* amorphous SiO2 with 4.1 Si-CH3 groups/nm², C atom (in a molecule with no bond to the surface; bonded to 3 H and C; 3.5 Å above the adsorbate-free surface's top heavy atom; one of 2 alike) of intact adsorbed (3-aminopropyl)triethoxysilane, coverage 0.69 per nm²: HSE06 ΔSCF on r2SCAN+rVV10 geometries (remark: not checked against measurements; one small patch, and a learned potential made the glass) core-level C 1s binding-energy shift (relative to C bonded to 3 H and C in gaseous APTES) -0.07 eV